DFT results

- CuZn₂Al(100) [No. 59], 8.6 Å thin film: vdW-DF3-opt1 (remark: doubtful) electronic density of states near the Fermi level (within about 0.2 eV) 0.274 states/eV per atom
- HfPt₂S₃Se₃ [No. 156], point defect Te_{Se} (site 2 of 3), 1 out of 12: LDA computed highest occupied to lowest unoccupied eigenvalue gap 0.000 eV
- HfZrAg(110) [No. 107], 6.8 Å thin film: HSE06 computed band gap 0.00 eV
- Cs2NiCl5 [I4mm]: r²SCAN50 largest local magnetic moment (spin contribution) 1.559 Bohr magnetons
- Ti₄Ni₃PtGe₄ [No. 215]: r²SCAN+rVV10 formation energy per atom -0.79 eV/atom
- Mg₅Bi(101̄0) [No. 155], 4.8 Å thin film: HSE03 (remark: doubtful: it includes the strain energy of another functional's geometry) specific surface energy 0.56 J/m^2
- CaPdAlSi2 [I-4m2], As substituting for Si, 1 in 18: HSE06 electronic density of states near the Fermi level (within about 0.4 eV) 0.175 states/eV per atom
- AcScO3 [R-3c]: HSE06 computed largest spacing between adjacent energy levels near the Fermi level 5.742 eV, computed highest occupied to lowest unoccupied eigenvalue gap 5.742 eV
- YSc₂InN₄ [No. 10], neutral point defect In_{Y}, 32-atom supercell: HSE06 computed largest spacing between adjacent energy levels near the Fermi level 2.055 eV, computed highest occupied to lowest unoccupied eigenvalue gap 2.055 eV
- Y₃Ag₂Al₇ [No. 12], point defect Cd_{Al} (6-fold site), 1 out of 21: PET-MAD-S 1.6 (machine-learned potential) substitution energy 0.42 eV
- BaAlNbO₅ [No. 15]: HSE06 computed band gap 4.58 eV
- ordered PbSnSeS₀.₅Te₀.₅ [No. 25]: r2SCAN lattice parameter a 4.327 Å, b-axis lattice constant 6.154 Å, length of lattice vector c 8.752 Å, theoretical density 6.907 g/cm^3, average nearest-neighbor distance 2.958 Å, avg. distance from S to its 6 NNs 2.998 Å
- Ti2ZnGe3 [Amm2], (010) surface, 7.3 Å film: r2SCAN average nearest-neighbor distance 2.589 Å, height difference between the highest and lowest nuclei in the film 5.826 Å, minimum interatomic distance 2.517 Å
- Ti₂TaGe₆ [No. 21]: HSE06 electronic density of states near the Fermi level (within about 0.2 eV) 0.262 states/eV per atom
- K₃BiAs₆Se₁₂ [No. 147], neutral point defect Vac_{Se} (4-fold site), vs. pure elements, 44 atoms/cell: HSE06 (remark: doubtful: it includes the strain energy of another functional's geometry) E_form 1.20 eV
- YCo₂Ga₂(100) [No. 129], 4.0 Å thin film: PBEsol electronic density of states near the Fermi level (within about 0.2 eV) 0.921 states/eV per atom
- NaCd₄P₃(112̄0) [No. 166], 4.3 Å thin film: PBEsol+D3(BJ) (remark: doubtful: it includes the strain energy of another functional's geometry) specific surface energy 0.88 J/m^2
- ordered Ga₀.₆Al₀.₄As₀.₂P₀.₆Sb₀.₂ [No. 5]: HSE06 formation energy per atom -0.47 eV/atom
- MoPt₃ [No. 194]: OFR2 V/N 15.1 Å³ per atom
- MgPdNiIn [No. 216]: PBEsol Poisson's ratio (Voigt–Reuss–Hill average) 0.376
- PbSnSSe [No. 8], point defect As_{Se} (next to 2 Pb and 3 Sn), 1 out of 6: rVV10 substitution energy 1.55 eV
- Ga₂SSeTe(010) [No. 8], 3.9 Å thin film: r2SCAN EA 3.37 eV
- fluorite-type PtAl₂ [No. 225], point defect Ag_{Pt}, 1 out of 8: PBEsol electronic density of states near the Fermi level (within about 0.4 eV) 0.381 states/eV per atom
- Au₇CdInGa₂ [No. 5]: SevenNet-0 (machine-learned potential) formation energy per atom -0.17 eV/atom